First-principles data

We ran rVV10 on hexagonal Kr (space group #194) and found that its total energy with respect to the face-centered cubic phase is -0.02 meV/atom.

We ran RPA@r2SCAN on hcp Pt (space group #194) (remark: doubtful: it includes the strain energy of another functional's geometry) and found that its total energy with respect to the face-centered cubic phase is 72.21 meV/atom.

We ran DFT (LDA) on cubic Xe (space group #229) and found that its total energy with respect to the face-centered cubic phase is 12.05 meV/atom.

When Ni (space group Im-3m) is calculated with CHGNet 0.3.0 (machine-learned potential), the total energy with respect to the face-centered cubic phase is 76.98 meV/atom.